DFT results

With r2SCAN+rVV10, we obtain for cobalt replacing nickel in SrNiGe3 in #107 (1 out of 5) a DOS within ~0.4 eV of E_F of 0.333 states/eV per atom.
Calculations on platinum replacing titanium in perovskite lanthanum titanium trioxide in #62 (1 out of 8) with GGA-PBEsol yield a DOS within ~0.4 eV of E_F of 0.445 states/eV per atom.
With HSE, we obtain for neutral aluminum on the nickel site in Pt3Ni2CuAl6 in #65 (24-atom host supercell) a DOS within ~0.4 eV of E_F of 0.218 states/eV per atom.
With DFT-LDA, we obtain for silver replacing indium in CuIn2Bi2 in #15 (1 out of 12) a DOS within ~0.4 eV of E_F of 0.403 states/eV per atom.